CrHfAs2 (P-3m1), +1% biaxial strain in the (0001) plane / r²SCAN / a-axis lattice constant 3.745 Å / lattice constant c 6.163 Å / calculated density 8.436 g cm⁻³ / average nearest-neighbor distance 2.620 Å / shortest Cr nearest-neighbour distance 2.583 Å / d_max from Cr to its first coordination shell 2.583 Å
CaIrO3-type MgGeO3 / GGA-PBEsol / minimum optical phonon frequency ω_min at the Γ point (imaginary modes negative) 120.6 cm-1
BiCuSeO (P4/nmm, no. 129), under biaxial strain of -1.5% in the (001) plane / DFT-LDA / calculated smallest valence-to-conduction band gap at the same k-point 0.537 eV
CaPd2Sb (R-3m) / r²SCAN (remark: doubtful: two programs disagree under PBEsol) / bare c-axis plasma frequency ω_p,c 2.773 eV / ρ_0 × λ (∥ c) 31.72 10⁻¹⁶ Ω m²